Computed values

formula, space group, system, method, remark, result, observed
(010)-oriented Ni2La2Se surface, No. 65, NSP calculation, r2SCAN, -, surface energy per unit area 0.32 J/m², -
(01-13)-oriented TiSc2C2 surface, No. 164, -, r2SCAN, -, surface energy per unit area 1.35 J/m², -
Ga4BeCo5, No. 123, -, r2SCAN, -, volume per atom 11.1 Å3/atom, -
PdBi2O4, No. 130, -, HSE06, -, "computed smallest direct band-gap energy Eg,dir 2.18 eV; density 8.68 g/cc; decomposition energy (negative if stable) -21 meV atom⁻¹", "density = 8.93 g/cm³ (tetragonal, Bi2CuO4 type, X-ray density, X-ray diffraction)"
PrZnAsO, P4/nmm, -, r2SCAN, -, volume per atom 18.8 Å3/atom, -
ScZrNiSi4Te2, Cmmm, -, r2SCAN, -, density 5.39 g/cc; E_coh per atom 4.88 eV/atom; Fermi-level density of states 0.254 per eV per atom, -
Cd31Te32, No. 215, NSP calculation, r2SCAN, -, density 5.66 g/cc; E_coh per atom 2.21 eV/atom; Fermi-level density of states 0.296 per eV per atom, -
Al2CdS4, No. 62, -, r2SCAN, -, density 3.45 g/cc; decomposition energy (negative if stable) 38 meV atom⁻¹; E_coh per atom 3.99 eV/atom, "Al2CdS4 (thiogallate, I-4): density = 3.06 g/cm³"
CrHf3C3, No. 8, -, r2SCAN, -, magnetization M 0.29 μ_B/atom, -
Lu3GdO6, No. 206, -, r2SCAN, -, shear modulus μ 70 GPa; Young modulus 184 GPa, -
(0001)-oriented V3Ca3Sr2O13 surface, No. 176, -, r2SCAN, on (0001), dissociative adsorption barrier of gas-phase CH4 (r2SCAN) 0.00 eV, -
(101)-oriented OsSiAsP surface, No. 62, -, r2SCAN, -, surface energy per unit area 1.54 J/m², -